NpIrSn (space group P-62m), (10-10) surface, 6.3 Å film by SevenNet-0 (machine-learned potential) → surface energy 0.99 J/m2
ScAgCuIn (space group F-43m), (110) surface, 13.8 Å film by r2SCAN → surface energy 1.28 J/m2
Ga3P2As (space group C2/m), (001) surface, 10.0 Å film by r2SCAN → surface energy 1.10 J/m2
Hf4Rh3Ru(100) surface (space group #139), 9.0 Å thin film by PET-MAD-S 1.6 (machine-learned potential) → surface energy 1.85 J/m2
HfMnIrRh (space group F-43m), (110) surface, 8.9 Å film by PBEsol → surface energy 2.14 J/m2
FeGaGe (space group Fddd), (010) surface, 6.4 Å film by HSE12s (remark: doubtful: it includes the strain energy of another functional's geometry) → surface energy 0.59 J/m2
NbPd2Si2W(010) surface (space group #11), 7.4 Å thin film by HSE06 (remark: doubtful: it includes the strain energy of another functional's geometry) → surface energy 2.37 J/m2
CCaFO3Rb(11-20) surface (space group #187), 10.2 Å thin film by r2SCAN → surface energy 0.48 J/m2
MnRhTe(110) surface (space group #216), 4.3 Å thin film by HSEsol (remark: doubtful: it includes the strain energy of another functional's geometry) → surface energy 1.08 J/m2
Ge3Nb4Ti(101) surface (space group #140), 4.5 Å thin film by PET-OMAD-S (machine-learned potential) → surface energy 1.96 J/m2
SrMg2PtIn (space group I4mm), (100) surface, 8.7 Å film by HSE06 (remark: doubtful: it includes the strain energy of another functional's geometry) → surface energy 0.79 J/m2
Au2InTm2(100) surface (space group #127), 3.9 Å thin film by PET-OMat-S (machine-learned potential) → surface energy 1.12 J/m2
ordered TiGe0.5Si1.5(110) surface (space group #25), 4.5 Å thin film by PBEsol → surface energy 1.44 J/m2
InGaAl2P2Sb2 (space group Cm), (010) surface, 8.3 Å film by r2SCAN → surface energy 0.47 J/m2
carbon nitride imide (HC2N3), (110)-oriented surface, 11.6 Å thin film by r2SCAN → surface energy 0.32 J/m2
Au3Sn2Sr(110) surface (space group #12), 9.2 Å thin film by HISS (remark: doubtful: it includes the strain energy of another functional's geometry) → surface energy 0.66 J/m2
Br6Cs2HgSn(10-10) surface (space group #148), 9.2 Å thin film by r2SCAN (remark: doubtful: the cells may differ in a second way, such as a distortion that only some of them made, so their differences needn't come from the stated change) → surface energy 0.08 J/m2
ordered Cs0.5Rb0.5BrF(100) surface (space group #107), 8.3 Å thin film by PBEsol → surface energy 0.23 J/m2
Au3Cu2Pd3(100) surface (space group #71), 5.9 Å thin film by HSE06 (remark: doubtful: it includes the strain energy of another functional's geometry) → surface energy 1.38 J/m2
Ti3GaO (space group Cmcm), (110) surface, 5.9 Å film by LDA (remark: doubtful: it includes the strain energy of another functional's geometry) → surface energy 2.34 J/m2
Ga-III (space group I4/mmm), (100) surface, 11.2 Å film by HSE06 (remark: doubtful: it includes the strain energy of another functional's geometry) → surface energy 0.53 J/m2; vs experiment: Ga (Cmce): mean surface energy 0.767 J/m² (283 to 293 K)
MnRu3 (space group Pmmn), (100) surface, 8.3 Å film by PBEsol → surface energy 2.89 J/m2
La4PdNi (space group P4/mcc), (101) surface, 9.5 Å film by WC (remark: doubtful: it includes the strain energy of another functional's geometry) → surface energy 1.06 J/m2
MgIrZn (space group I4mm), (110) surface, 13.3 Å film by PBEsol → surface energy 1.62 J/m2
AgCl6Cs2Ir(110) surface (space group #225), 14.2 Å thin film by r2SCAN → surface energy 0.29 J/m2
IrRu3(100) surface (space group #44), 4.1 Å thin film by LDA (remark: doubtful: it includes the strain energy of another functional's geometry) → surface energy 4.02 J/m2
AsCa2I(11-20) surface (space group #166), 6.5 Å thin film by r2SCAN → surface energy 0.79 J/m2
Co2InNb2(100) surface (space group #127), 3.5 Å thin film by PET-OMat-S (machine-learned potential) → surface energy 1.97 J/m2
rock salt CeO(001) surface, 12.3 Å thin film by MACE-MPA-0 (machine-learned potential) → surface energy 0.93 J/m2
RhV(001) surface (space group #10), 6.5 Å thin film by r2SCAN → surface energy 2.61 J/m2
Al2CaPt(11-20) surface (space group #160), 6.5 Å thin film by r2SCAN → surface energy 1.23 J/m2
Mg3Pd2PtY3(10-10) surface (space group #189), 19.0 Å thin film by r2SCAN+SOC (remark: doubtful: it includes the strain energy of another functional's geometry) → surface energy 1.22 J/m2